DFT results

formula, symmetry, system, method, energy of on-top H relative to its most favourable other adsorption site in the random phase approximation [eV]
Ca2Pt2Sb, C2/c, (11-1) surface, the study of adsorption in the RPA (on RPBE's orbitals and structures), -0.03